Computed values

- Fr4ZnP2 (R-3m): PET-MAD-S 1.6+D3(BJ) (machine-learned potential) atomic volume 42.9 A^3/atom
- SrPdO₃ (P6₃mc, no. 186): PET-MAD-S 1.6 (machine-learned potential) atomic volume 13.8 A^3/atom